Relaxed structures from a DFT study of a Si dangling bond (backed by three Si, a centre of the Pb family) near the interface of SiO2 on Si(001)

They can include metastable forms and reference structures, such as a clean host or a free molecule. Learned potentials proposed many of the starting structures, and made any amorphous part.

A reaction's end (H7O86Si166, charge -1), relaxed in HSE06:
259
Lattice="12.1738 0 0 0 12.1738 0 -0.3008 0.1299 29.8115" pbc="T T T"
O 0.974 8.331 0.033
O 5.99 6.081 0.129
Si 9.38 11.263 0.134
O 3.827 1.38 0.245
Si 2.467 8.954 0.424
O 10.446 10.117 0.51
Si 2.277 0.925 0.575
Si 4.5 5.56 0.647
Si 5.307 1.919 0.717
Si 7.477 6.623 0.695
Si 11.731 7.683 0.653
Si 7.141 10.572 0.657
Si 11.923 3.914 0.769
Si 9.576 3.299 0.927
O 9.881 0.333 1.017
Si 2.339 10.983 1.706
Si 3.532 7.344 1.836
Si 6.131 0.081 1.946
Si 10.925 9.439 1.945
Si 1.134 2.439 1.977
Si 12.114 5.878 2.006
Si 7.222 8.594 1.954
Si 4.837 3.741 2.077
Si 8.431 4.978 2.062
Si 9.675 1.404 2.238
Si 0.534 10.417 3.185
Si 4.192 11.562 3.163
Si 2.94 3.148 3.33
Si 1.782 6.646 3.273
Si 5.34 8.013 3.252
Si 9.057 9.098 3.349
Si 6.657 4.287 3.423
Si 10.265 5.563 3.408
Si 7.821 0.692 3.452
Si 11.598 1.784 3.465
Si 3.564 1.224 4.571
Si 6.008 6.184 4.648
Si 1.145 8.552 4.557
Si 4.771 9.807 4.641
Si 10.893 3.682 4.703
Si 2.383 4.923 4.734
Si 8.46 10.966 4.684
Si -0.032 12.112 4.737
Si 7.221 2.486 4.801
Si 9.67 7.351 4.777
Si 1.798 0.613 6.024
Si 5.348 1.837 6.029
Si 4.221 5.534 6.045
Si 11.542 7.977 6.029
Si 2.95 9.16 5.981
Si 6.613 10.372 6.02
Si 9.082 3.077 6.086
Si 0.538 4.31 6.052
Si 7.815 6.741 6.064
Si 10.278 11.562 6.057
Si 9.687 1.234 7.405
Si 1.16 2.459 7.37
Si 4.791 3.68 7.384
Si 8.442 4.908 7.413
Si -0.055 6.14 7.394
Si 3.589 7.358 7.379
Si 7.223 8.564 7.413
Si 10.9 9.763 7.424
Si 2.379 10.971 7.384
Si 6.004 12.199 7.384
Si 7.84 0.644 8.737
Si 11.514 1.863 8.746
Si 2.971 3.08 8.74
Si 10.283 5.528 8.742
Si 1.776 6.73 8.742
Si 6.614 4.275 8.755
Si 5.407 7.944 8.767
Si 9.062 9.152 8.77
Si 0.553 10.4 8.758
Si 4.191 11.577 8.751
Si -0.046 0.059 10.115
Si 3.582 1.251 10.092
Si 7.245 2.465 10.112
Si 10.906 3.702 10.098
Si 2.389 4.904 10.104
Si 6.004 6.098 10.124
Si 9.656 7.312 10.125
Si 1.151 8.552 10.084
Si 4.806 9.769 10.116
Si 8.454 11.002 10.098
Si 5.408 1.852 11.448
Si 11.506 7.926 11.438
Si 2.968 9.143 11.44
Si 10.286 11.629 11.442
Si 1.773 0.665 11.485
Si 9.074 3.109 11.459
Si 0.575 4.292 11.455
Si 4.186 5.501 11.506
Si 7.833 6.689 11.491
Si 6.629 10.403 11.458
Si 10.865 9.761 12.741
Si 9.692 1.296 12.801
Si 4.826 3.655 12.84
Si -0.015 6.112 12.804
Si 3.554 7.349 12.844
Si 7.204 8.55 12.775
Si 2.374 10.967 12.775
Si 6.018 12.228 12.825
Si 1.199 2.507 12.865
Si 8.46 4.881 12.901
Si 7.866 0.711 14.148
Si 9.025 9.196 14.082
Si 0.526 10.324 14.07
Si 4.185 11.546 14.149
Si 11.512 1.907 14.175
Si 10.373 5.514 14.177
Si 1.758 6.708 14.246
Si 5.384 7.997 14.157
Si 3.051 3.042 14.259
Si 6.609 4.232 14.263
Si 9.738 7.413 15.412
Si 8.348 11.01 15.421
Si -0.109 12.153 15.375
Si 5.996 6.179 15.465
Si 3.571 1.131 15.567
Si 10.957 3.707 15.614
Si 2.534 4.917 15.61
Si 1.094 8.563 15.559
Si 4.868 9.801 15.579
Si 7.187 2.376 15.683
Si 7.96 6.593 16.63
Si 1.765 0.149 16.744
Si 10.268 11.425 16.663
Si 8.906 3.545 16.831
Si 2.882 9.417 16.801
Si 6.476 11.024 16.849
Si 0.706 4.33 16.923
Si 11.275 8.471 16.858
Si 5.351 1.534 17.024
Si 4.31 5.711 17.014
O 8.325 5.059 17.061
H 4.857 2.971 17.163
O 10.775 9.969 17.223
O 2.34 10.884 17.257
O 0.383 5.778 17.594
H 10.034 0.15 17.826
H 4.787 4.598 17.867
O 7.848 7.556 17.938
O 1.239 0.805 18.139
O 1.064 3.378 18.201
O 3.09 8.567 18.207
O 7.008 10.127 18.166
O 9.217 3.11 18.386
O 11.333 7.844 18.368
Si 4.152 7.419 18.647
Si 11.684 6.347 18.821
Si 7.079 8.664 18.816
Si 1.554 2.091 19.043
O 10.351 5.468 18.982
O 5.565 8.128 19.007
Si 4.554 1.311 19.236
O 3.135 2.147 19.356
Si 9.633 4.149 19.562
O 4.305 11.983 19.854
O 3.713 6.778 20.11
O 5.569 2.091 20.248
O 0.37 6.336 20.17
O 7.882 8.776 20.22
O 0.708 1.956 20.417
O 8.362 4.639 20.404
O 10.692 3.403 20.491
H 2.092 11.019 20.658
O 6.052 5.741 20.794
O 10.546 0.86 21.149
O 7.967 1.463 21.12
H 2.376 7.962 21.058
O 8.683 11.139 21.143
Si 3.437 11.381 21.096
Si 11.48 2.189 21.165
Si 4.678 6.369 21.364
Si 6.518 2.028 21.54
Si 7.247 4.928 21.508
Si 8.107 9.681 21.532
Si 0.502 6.97 21.641
Si 9.074 0.428 21.669
O 1.681 8.063 21.715
O 4.16 10.08 21.733
O 11.293 7.686 22.049
O 6.704 3.53 22.112
O 5.022 7.68 22.235
O 3.347 0.338 22.258
O 3.969 5.231 22.268
O 6.692 9.79 22.291
O 0.748 5.72 22.637
O 9.169 9.056 22.561
Si 5.212 9.24 22.601
O 5.857 1.102 22.706
O 11.745 2.649 22.696
O 7.768 5.83 22.752
Si 4.324 1.147 23.243
O 3.867 2.69 23.187
O 9.952 4.57 23.201
Si 10.37 8.245 23.23
O 9.021 0.51 23.289
Si 3.853 4.248 23.545
Si 10.987 3.509 23.833
Si 8.938 5.647 23.85
O 9.724 7.031 24.094
Si 1.056 5.324 24.159
O 11.271 9.138 24.244
O 5 9.421 24.207
O 2.441 4.533 24.259
O 11.297 0.248 24.489
Si 9.842 0.935 24.599
O 5.022 4.546 24.633
O 4.233 0.479 24.725
O 10.09 2.523 24.742
O -0.098 4.322 24.709
O 1.124 6.667 25.039
O 1.688 12.007 24.995
O 4.787 7.064 25.178
O 8.38 5.116 25.264
Si 5.43 8.513 25.476
O 7.053 8.497 25.647
Si 0.212 12.16 25.635
Si 3.075 0.114 25.79
Si 4.93 5.608 25.847
Si 11.175 9.371 25.849
O 9.069 0.457 25.913
O 9.586 9.412 26.125
O -0.254 10.746 26.311
Si 1.121 7.373 26.484
O 2.261 8.52 26.516
O 0.306 1.307 26.611
Si 8.072 9.269 26.648
Si 7.746 5.074 26.74
O 6.265 5.709 26.736
O 11.871 8.136 26.651
O 3.291 11.011 26.75
O 2.899 1.396 26.771
O 3.672 5.204 26.756
O 7.469 10.761 26.835
O 4.81 8.998 26.895
O 7.48 3.555 27.204
Si 8.293 12.103 27.202
Si 3.313 9.486 27.27
Si 1.548 1.926 27.494
O 1.74 3.547 27.649
O 1.399 6.204 27.589
O 7.295 1.045 27.783
Si 2.484 4.999 27.817
O 8.713 5.896 27.753
O 8.169 8.484 28.054
Si 7.301 2.525 28.426
O 9.334 11.729 28.378
Si 8.739 7.156 28.804
O 1.274 1.216 28.924
O 3.009 9.388 28.857
H -0.157 4.278 29.17
H 6.055 10.488 29.225
O 5.906 2.603 29.259
O 3.182 5.172 29.271
O 10.266 7.422 29.343
O 8.566 2.824 29.377

A reaction's end (H7O86Si166, charge -1), relaxed in HSE06:
259
Lattice="12.1738 0 0 0 12.1738 0 -0.3008 0.1299 29.8115" pbc="T T T"
O 0.968 8.333 0.035
O 5.982 6.086 0.13
Si 9.371 11.267 0.134
O 3.822 1.382 0.249
Si 2.463 8.954 0.423
O 10.436 10.122 0.516
Si 2.271 0.927 0.573
Si 4.491 5.563 0.647
Si 5.301 1.92 0.719
Si 7.467 6.629 0.7
Si 11.726 7.689 0.659
Si 7.131 10.575 0.657
Si 11.912 3.917 0.77
Si 9.566 3.302 0.93
O 9.868 0.338 1.018
Si 2.331 10.984 1.706
Si 3.523 7.346 1.839
Si 6.122 0.083 1.951
Si 1.123 2.441 1.976
Si 12.104 5.881 2.009
Si 7.211 8.599 1.958
Si 10.916 9.445 1.951
Si 4.828 3.744 2.077
Si 8.418 4.982 2.065
Si 9.663 1.407 2.242
Si 0.525 10.422 3.189
Si 4.18 11.565 3.166
Si 2.928 3.151 3.331
Si 1.771 6.65 3.277
Si 5.328 8.018 3.257
Si 6.644 4.293 3.426
Si 10.253 5.567 3.411
Si 9.046 9.101 3.353
Si 7.81 0.696 3.457
Si 11.587 1.787 3.467
Si 3.551 1.229 4.574
Si 1.132 8.556 4.562
Si 4.755 9.811 4.646
Si 10.881 3.686 4.706
Si 2.371 4.926 4.737
Si 5.995 6.188 4.655
Si 8.446 10.968 4.689
Si -0.044 12.116 4.741
Si 7.206 2.491 4.804
Si 9.657 7.354 4.782
Si 1.785 0.62 6.029
Si 5.333 1.843 6.032
Si 11.528 7.981 6.036
Si 2.934 9.165 5.989
Si 6.596 10.376 6.024
Si 9.068 3.083 6.089
Si 0.525 4.315 6.057
Si 4.206 5.539 6.052
Si 7.801 6.745 6.072
Si 10.265 11.565 6.062
Si 9.67 1.24 7.405
Si 1.146 2.465 7.376
Si 4.778 3.685 7.391
Si 8.43 4.912 7.422
Si -0.07 6.143 7.401
Si 3.57 7.363 7.39
Si 7.203 8.568 7.418
Si 10.883 9.766 7.431
Si 2.36 10.977 7.39
Si 5.987 12.204 7.388
Si 7.823 0.651 8.738
Si 11.495 1.87 8.746
Si 2.958 3.089 8.747
Si 6.6 4.281 8.765
Si 10.271 5.531 8.753
Si 1.756 6.734 8.756
Si 5.389 7.946 8.778
Si 9.04 9.155 8.774
Si 0.534 10.406 8.766
Si 4.174 11.583 8.755
Si -0.071 0.069 10.118
Si 3.565 1.257 10.097
Si 7.23 2.469 10.119
Si 10.895 3.702 10.11
Si 2.375 4.907 10.118
Si 5.984 6.099 10.14
Si 9.63 7.315 10.131
Si 1.127 8.558 10.096
Si 4.784 9.775 10.121
Si 8.434 11.009 10.099
Si 11.473 7.935 11.444
Si 2.953 9.138 11.448
Si 10.258 11.642 11.448
Si 1.749 0.676 11.483
Si 5.39 1.862 11.454
Si 9.057 3.118 11.468
Si 0.565 4.286 11.47
Si 4.169 5.501 11.531
Si 7.814 6.686 11.507
Si 6.611 10.408 11.459
Si 10.835 9.78 12.749
Si 5.997 0.061 12.825
Si 9.675 1.308 12.816
Si -0.037 6.117 12.794
Si 7.177 8.556 12.777
Si 2.336 10.97 12.76
Si 1.2 2.501 12.892
Si 4.805 3.647 12.868
Si 8.43 4.873 12.923
Si 3.532 7.351 12.866
Si 8.988 9.217 14.086
Si 0.504 10.32 14.075
Si 4.142 11.559 14.124
Si 7.823 0.77 14.162
Si 11.502 1.908 14.19
Si 10.354 5.519 14.165
Si 1.73 6.674 14.244
Si 5.389 7.955 14.174
Si 3.041 3.049 14.311
Si 6.564 4.265 14.304
Si 9.703 7.419 15.394
Si 8.363 11.074 15.416
Si -0.096 12.154 15.392
Si 1.058 8.535 15.535
Si 4.77 9.775 15.522
Si 3.591 1.11 15.615
Si 10.948 3.719 15.609
Si 2.578 4.946 15.645
Si 5.888 6.151 15.567
Si 7.139 2.414 15.752
Si 7.92 6.606 16.606
Si 10.283 11.435 16.69
Si 1.782 0.086 16.781
Si 11.248 8.459 16.845
Si 2.842 9.328 16.808
Si 6.428 10.925 16.751
Si 8.913 3.575 16.858
Si 0.721 4.324 16.897
Si 5.533 1.044 16.992
O 8.38 5.104 17.064
Si 4.375 5.339 17.143
O 10.741 9.957 17.217
O 2.322 10.804 17.288
O 0.376 5.755 17.593
H 10.044 0.142 17.863
O 7.88 7.641 17.875
O 6.87 10.15 18.143
O 1.26 0.746 18.176
O 1.044 3.328 18.159
O 3.088 8.416 18.152
O 9.255 3.139 18.405
H 6.239 3.978 18.41
O 11.347 7.844 18.356
Si 4.157 7.235 18.569
H 6.786 3.59 18.74
Si 11.708 6.354 18.822
Si 7.02 8.662 18.773
O 5.551 8.031 18.914
Si 1.58 2.076 19.015
O 10.366 5.5 19.028
Si 4.582 1.296 19.203
O 3.184 2.154 19.241
Si 9.682 4.161 19.592
O 4.266 11.969 19.785
O 3.735 6.735 20.109
O 0.421 6.353 20.154
O 7.818 8.826 20.173
O 5.577 2.015 20.257
O 0.777 1.955 20.421
O 10.77 3.404 20.478
O 8.43 4.622 20.474
H 2.1 10.985 20.675
O 6.101 5.743 20.801
H 2.438 7.923 21.041
O 10.582 0.864 21.134
O 7.993 1.455 21.109
O 8.714 11.136 21.138
Si 3.452 11.369 21.072
Si 11.537 2.183 21.16
Si 4.711 6.359 21.351
Si 6.54 1.998 21.541
Si 7.27 4.912 21.528
Si 8.115 9.68 21.505
Si 0.562 6.961 21.632
Si 9.111 0.428 21.658
O 1.754 8.039 21.71
O 4.217 10.093 21.703
O 6.7 3.506 22.096
O 11.36 7.678 22.054
O 3.383 0.342 22.22
O 5.051 7.681 22.214
O 4.023 5.221 22.277
O 6.73 9.787 22.318
O 9.198 9.004 22.476
O 0.797 5.695 22.615
Si 5.24 9.236 22.591
O 5.889 1.078 22.716
O 11.781 2.634 22.697
O 7.771 5.794 22.794
Si 4.348 1.131 23.234
O 3.901 2.677 23.187
O 9.983 4.56 23.205
Si 10.394 8.232 23.201
O 9.049 0.517 23.277
Si 3.894 4.236 23.547
Si 11.023 3.499 23.831
Si 8.968 5.633 23.862
Si 1.095 5.314 24.142
O 9.747 7.026 24.075
O 11.256 9.155 24.225
O 4.999 9.412 24.195
O 2.481 4.526 24.259
O 11.308 0.231 24.486
Si 9.861 0.932 24.597
O 5.056 4.527 24.646
O 4.238 0.456 24.711
O 10.125 2.516 24.744
O -0.058 4.314 24.699
O 1.151 6.664 25.012
O 1.696 11.989 24.989
O 4.795 7.053 25.17
O 8.434 5.11 25.289
Si 5.432 8.506 25.465
O 7.055 8.498 25.638
Si 0.222 12.145 25.633
Si 4.952 5.602 25.848
Si 11.174 9.363 25.834
Si 3.084 12.276 25.783
O 9.076 0.457 25.905
O 9.589 9.403 26.125
O -0.248 10.732 26.307
Si 1.13 7.365 26.46
O 2.262 8.52 26.508
O 0.318 1.294 26.604
O 11.874 8.118 26.618
Si 8.072 9.266 26.643
Si 7.767 5.073 26.75
O 6.292 5.722 26.728
O 2.908 1.389 26.759
O 3.699 5.196 26.764
O 7.475 10.761 26.829
O 3.299 11.006 26.752
O 4.811 8.988 26.886
O 7.478 3.557 27.209
Si 8.297 12.104 27.195
Si 3.315 9.479 27.267
Si 1.559 1.919 27.485
O 1.753 3.54 27.639
O 1.409 6.194 27.564
O 7.296 1.046 27.774
Si 2.494 4.994 27.808
O 8.723 5.889 27.777
O 8.162 8.48 28.049
Si 7.298 2.522 28.426
O 9.333 11.732 28.378
Si 8.735 7.161 28.812
O 1.279 1.215 28.916
O 3.008 9.379 28.854
H -0.168 4.282 29.171
H 6.043 10.491 29.227
O 5.902 2.596 29.259
O 3.174 5.175 29.27
O 10.26 7.434 29.349
O 8.559 2.822 29.381
